{"compound": "Pt2Mo-type MoNi2", "space_group": "Immm, orthorhombic", "method": "vdW-DF-C09", "atomic volume [Å3/atom]": 12}
{"compound": "ordered Mn3In0.5Ga0.5C", "space_group": "Fm-3m, cubic", "method": "HISS", "atomic volume [Å3/atom]": 15}
{"compound": "Ba2 Bi1 Nb1 O6", "space_group": "R-3, rhombohedral", "method": "DFT-PBEsol", "atomic volume [Å3/atom]": 16}
{"compound": "ZrSe2Br2", "space_group": "C2/m", "method": "r2SCAN+D3(BJ)", "atomic volume [Å3/atom]": 28}
{"compound": "CaHg2Sb2", "space_group": "P-3m1", "method": "PET-OMAD-S (machine-learned potential)", "atomic volume [Å3/atom]": 28}
{"compound": "Sn3S5Se", "space_group": "P3m1", "method": "rVV10", "remark": "doubtful: it relaxed to a cell whose proportions differ from the given one's by over 8%", "atomic volume [Å3/atom]": 23}
{"compound": "Ta2WAl", "space_group": "Fm-3m", "method": "DFT-r2SCAN", "atomic volume [Å3/atom]": 17}
{"compound": "Al3 Ga1 N5 Y1", "space_group": "Imm2, orthorhombic", "method": "DFT (LDA)", "atomic volume [Å3/atom]": 12}